Computed values

Fm-3m AgBr(100) on I-42d CuInSe2(110), fit 2 was studied in r²SCAN+rVV10 with HSE06 band edges, where its barrier height for holes going from AgBr to CuInSe2 equals -0.563 eV and its barrier height for electrons going from CuInSe2 to AgBr equals 0.640 eV.

orthorhombic Ge2ON2(010) on rhombohedral iridium trifluoride (10-11), fit 2 was studied in r²SCAN+rVV10, where its work of separation equals 1.76 J m-2, its shortest film–substrate distance equals 1.89 Å and its interface dipole barrier equals -0.887 eV.